DFT results

- Zr4O (Cmce): r2SCAN meta-GGA unscreened free-electron (Drude) plasma energy 3.07 eV, smallest principal value of unscreened ħω_p 2.54 eV, ħω of the lowest plasmon 15.24 eV, solar-weighted absorptance of an optically thick sample 43 %, visible light transmission (VLT) through a 10 nm film 20 %, bandwidth of hyperbolic dispersion 0.00 eV
- AlIrLa (Pbcm): r2SCAN meta-GGA unscreened free-electron (Drude) plasma energy 3.29 eV, smallest principal value of unscreened ħω_p 1.70 eV, ħω of the lowest plasmon 13.84 eV, solar-weighted absorptance of an optically thick sample 47 %, visible light transmission (VLT) through a 10 nm film 21 %, bandwidth of hyperbolic dispersion 0.00 eV